Computed values

r²SCAN molecular dynamics predicts that the recoil ejection of F from the surface of monoclinic ZrO₂(1̄11) after fluorination to a coverage of 18.0 F/nm² (one trajectory with 7.175 eV imparted along the outward normal to the topmost atom, F, held to the surface by 1 F-Zr bond, 1.33 nm² surface cell at 0 K) has a magnetic moment within the F's atomic spheres (at 6.56 fs) of 0.00 μB, a magnetic moment within the F's atomic spheres (at 14.32 fs) of 0.00 μB, a magnetic moment within the F's atomic spheres (at 22.14 fs) of 0.00 μB, a magnetic moment within the F's atomic spheres (at 33.57 fs) of 0.00 μB, a magnetic moment within the F's atomic spheres (at 47.31 fs) of 0.40 μB and a magnetic moment within the F's atomic spheres (at 62.81 fs) of 0.49 μB.

r²SCAN molecular dynamics predicts that the recoil ejection of F from the surface of rearranged amorphous HfO₂ with F (10.02 eV primary knock-on atom F, 1.66 Å deeper than the outermost atom, 2 F–Hf bonds to the slab, directed along the normal toward vacuum, 1.19 nm² cell, 0 K, one simulation) (remark: a learned potential made the glass) has a magnetic moment within the F's atomic spheres (at 55.55 fs) of 0.41 μB and a magnetic moment within the F's atomic spheres (at 68.13 fs) of 0.42 μB.

r²SCAN molecular dynamics gives the recoil ejection of F from the surface of clean Al(110) + 26.7 F/nm² (single recoil event of 9.202 eV, outermost F knocked outward at 0° to the surface normal, 2 F-Al bonds to the substrate, 0.90 nm² supercell at 0 K) a magnetic moment within the F's atomic spheres (at 5.72 fs) of 0.00 μB, a magnetic moment within the F's atomic spheres (at 12.21 fs) of 0.00 μB, a magnetic moment within the F's atomic spheres (at 18.61 fs) of 0.00 μB, a magnetic moment within the F's atomic spheres (at 27.78 fs) of 0.20 μB, a magnetic moment within the F's atomic spheres (at 38.74 fs) of 0.34 μB and a magnetic moment within the F's atomic spheres (at 49.13 fs) of 0.41 μB.